Simulation summary

Q: What does rev-vdW-DF2 give for the elementary step SiHF* + * → SiF* + H* on CoSi2(111) with Si termination?
A: The d(Si–H) at the transition state for the bond being cleaved is 1.92 angstrom, the ν_imag of the transition state (magnitude, slab frozen) is 959 cm⁻¹, the Bader charge on the adsorbate in the transition state (net) is -0.16 e and the ZPE difference between transition state and initial state is -0.12 eV.

Q: What does rev-vdW-DF2 give for the dissociation of SiH2OCH(CH2N(CH3)2)(CH3)* into SiHOCH(CH2N(CH3)2)(CH3)* and H* on Ni(111)?
A: The d(Si–H) at the transition state for the bond being cleaved is 2.05 angstrom, the ν_imag of the transition state (magnitude, slab frozen) is 506 cm⁻¹ and the Bader charge on the adsorbate in the transition state (net) is 0.42 e.

Task: estimate the rev-vdW-DF2 result for the reaction Si2H6* + Br* → SiH3SiH2* + HBr* on Si-terminated C54-TiSi2(111) precovered with 8.8 Br per nm² (1.36 nm² cell) (remark: the layer has a lower arrangement that the search missed; the barrier may be too high, as the path starts above the reactants' lowest state; the surface itself rearranges; the layer rearranges into a lower form than its reference; the search may have missed a lower arrangement of the layer; may include a further rebuilding of the surface; the layer is metastable).
Answer: d(Si–H) at the transition state for the bond being cleaved 2.02 angstrom, H-Br bond length in the transition state (forming bond) 1.61 angstrom, ν_imag of the transition state (magnitude, slab frozen) 204 cm⁻¹, Bader charge on the adsorbate in the transition state (net) -0.14 e and ZPE difference between transition state and initial state -0.09 eV

Task: estimate the rev-vdW-DF2 result for SiH2Cl(ads) → SiHCl(ads) + H(ads) on the Cu(111) surface.
Answer: d(Si–H) at the transition state for the bond being cleaved 2.16 angstrom, ν_imag of the transition state (magnitude, slab frozen) 550 cm⁻¹, Bader charge on the adsorbate in the transition state (net) -0.06 e and ZPE difference between transition state and initial state -0.09 eV

Task: estimate the rev-vdW-DF2 result for the reaction SiH4* + Cl* → SiH3* + HCl* on Rh(111) precovered with 4.0 Cl per nm² (1.01 nm² cell) (remark: the saddle has no imaginary mode on a rigid slab; a lower path, on which other bonds change too, may exist; DFT didn't follow the whole path).
Answer: d(Si–H) at the transition state for the bond being cleaved 1.54 angstrom, H-Cl bond length in the transition state (forming bond) 3.08 angstrom, Bader charge on the adsorbate in the transition state (net) -0.26 e and ZPE difference between transition state and initial state 0.00 eV

Q: What does rev-vdW-DF2 give for the reaction SiH2N(C(CH3)(NCH(CH3)2))(CH(CH3)2)* → SiHN(C(CH3)(NCH(CH3)2))(CH(CH3)2)* + H* on Co(0001) (remark: the barrier may be far too high, as the path may not begin at the reactant's lowest pose)?
A: The d(Si–H) at the transition state for the bond being cleaved is 2.10 angstrom, the ν_imag of the transition state (magnitude, slab frozen) is 439 cm⁻¹, the Bader charge on the adsorbate in the transition state (net) is -0.40 e and the ZPE difference between transition state and initial state is -0.10 eV.

Q: What does rev-vdW-DF2 give for the reaction Si2H6* + F* → SiH3SiH2* + HF* on Mo(110) precovered with 7.1 F per nm² (1.12 nm² cell) (remark: the layer rearranges into a higher form than its reference, and a lower one may exist)?
A: The d(Si–H) at the transition state for the bond being cleaved is 2.12 angstrom, the H-F bond length in the transition state (forming bond) is 1.22 angstrom, the ν_imag of the transition state (magnitude, slab frozen) is 1009 cm⁻¹, the Bader charge on the adsorbate in the transition state (net) is -0.82 e and the ZPE difference between transition state and initial state is -0.13 eV.

Q: What does rev-vdW-DF2 give for loss of one H atom from adsorbed SiH2I to the surface, forming SiHI* and H*, on Si-terminated MoSi2(112) in the tetragonal phase?
A: The d(Si–H) at the transition state for the bond being cleaved is 1.85 angstrom, the ν_imag of the transition state (magnitude, slab frozen) is 332 cm⁻¹, the Bader charge on the adsorbate in the transition state (net) is -0.27 e and the ZPE difference between transition state and initial state is -0.08 eV.

Q: What does rev-vdW-DF2 give for the reaction Si2H6* + F* → SiH3SiH2* + HF* on Si-terminated NbSi2(10-12)?
A: The d(Si–H) at the transition state for the bond being cleaved is 2.20 angstrom, the H-F bond length in the transition state (forming bond) is 1.12 angstrom, the ν_imag of the transition state (magnitude, slab frozen) is 580 cm⁻¹, the Bader charge on the adsorbate in the transition state (net) is -0.78 e and the ZPE difference between transition state and initial state is -0.08 eV.

Task: estimate the rev-vdW-DF2 result for SiH3CH3(ads) → SiH2CH3(ads) + H(ads) on CoSi(100) with mixed Co/Si termination (remark: it probably has a faster way to split).
Answer: d(Si–H) at the transition state for the bond being cleaved 2.55 angstrom, ν_imag of the transition state (magnitude, slab frozen) 350 cm⁻¹, Bader charge on the adsorbate in the transition state (net) -0.23 e and ZPE difference between transition state and initial state -0.07 eV

Task: estimate the rev-vdW-DF2 result for SiH2OH(ads) → SiHOH(ads) + H(ads) on the Ru(10-11) surface (remark: the barrier may be far too high, as the path may not begin at the reactant's lowest pose).
Answer: d(Si–H) at the transition state for the bond being cleaved 1.98 angstrom, ν_imag of the transition state (magnitude, slab frozen) 369 cm⁻¹, Bader charge on the adsorbate in the transition state (net) 0.14 e and ZPE difference between transition state and initial state 0.01 eV

Q: What does rev-vdW-DF2 give for cyclo[C(CH3)(SiH2)CHCHCHCH]* → cyclo[C(CH3)(SiH)CHCHCHCH]* + H* on Si-terminated PtSi(011) (b < a < c) (remark: the saddle has no imaginary mode on a rigid slab)?
A: The d(Si–H) at the transition state for the bond being cleaved is 1.96 angstrom, the Bader charge on the adsorbate in the transition state (net) is -1.07 e and the ZPE difference between transition state and initial state is -0.06 eV.

Q: What does rev-vdW-DF2 give for the dissociation of adsorbed SiHF3 into adsorbed SiF3 and H on Ni/Si-terminated NiSi(010) (b < a < c setting)?
A: The d(Si–H) at the transition state for the bond being cleaved is 1.94 angstrom, the ν_imag of the transition state (magnitude, slab frozen) is 150 cm⁻¹, the Bader charge on the adsorbate in the transition state (net) is -0.14 e and the ZPE difference between transition state and initial state is -0.04 eV.

Task: estimate the rev-vdW-DF2 result for SiH2Cl* -> SiHCl* + H* on IrSi(011) with Si termination, in the b < a < c setting.
Answer: d(Si–H) at the transition state for the bond being cleaved 2.30 angstrom, ν_imag of the transition state (magnitude, slab frozen) 359 cm⁻¹, Bader charge on the adsorbate in the transition state (net) 0.63 e and ZPE difference between transition state and initial state -0.04 eV